compound & symmetry & system & functional & remark & energy of substitution [eV] \\
\hline
Cd$_{6}$ZnS$_{2}$Se$_{5}$ & No. 160 & In replacing Cd (site 1 of 6), 1 out of 24 & r2SCAN+D3(BJ)-ATM & - & 0.9 \\
AgCrTeF$_{2}$ & No. 10 & S replacing F, 1 out of 12 & HSE06 hybrid DFT & doubtful: it includes the strain energy of another functional's geometry & 4.1 \\
NaIrPb2O6 & R3 & V substituting for Pb (site 1 of 2), 1 in 6 & HSE06 hybrid DFT & doubtful: it includes the strain energy of another functional's geometry & -5.1 \\
K4HClBr2 & P2/m & S substituting for Cl, 1 in 4 & HSE06 hybrid DFT & - & 3.3 \\